DFT results

| Formula | Symmetry | Method | Remark | Calculated bandgap energy [eV] | experimental value |
|---|---|---|---|---|---|
| Na2MoO4 | Fddd | DFT-HSE06 | - | 5.66 | Na2MoO4 (Fd-3m): optical gap 4.57 eV (absorption edge from [F(R)hv]^2 plot, UV-Vis diffuse reflectance) |
| Sr3SbBr3 | I4132, no. 214 | DFT-HSE06 | - | 2.16 | - |
| Ba6Cm2Mo3O18 | P-1 | r2SCAN+U | - | 1.49 | - |
| Ni2Ba2Li4K3CsAs4S4 | Pmmn, no. 59 | r2SCANh | - | 1.03 | - |
| elpasolite ScNaCs2F6 | - | DFT-r2SCAN | - | 7.68 | - |
| cesium zinc telluride (Cs2ZnTe2) | Ibam, no. 72 | DFT-HSE06 | - | 2.92 | - |
| Zn2Al intermetallic | P-3m1, no. 164 | DFT-r2SCAN | - | 0.00 | - |
| magnesium aluminum selenide (Mg2Al2Se5) | P-3m1, no. 164 | DFT-HSE06 | - | 2.14 | - |
| PdAg intermetallic | R-3m, no. 166 | DFT-r2SCAN | - | 0.00 | - |
| Hf7BiSi7BO32 | Pmm2, no. 25 | r2SCAN+rVV10 | - | 1.38 | - |
| NiHfO3 | R3c | DFT-PBEsol | - | 1.19 | - |
| rubidium samarium sulfide (RbSmS2) | R-3m, no. 166 | DFT-HSE06 | 4f levels left out | 3.18 | - |
| Sr4SiTeSe | I212121 | G0W0 with spin-orbit coupling | - | 1.62 | - |
| Tl2Zn3Se4 | Ibam | DFT-r2SCAN | - | 1.52 | - |
| Rb2Sb4O11 | C2/m, no. 12 | DFT-HSE06 | - | 3.86 | - |
| magnesium indium selenide (Mg2In2Se5) | R3m, no. 160 | DFT-HSE06 | - | 1.33 | - |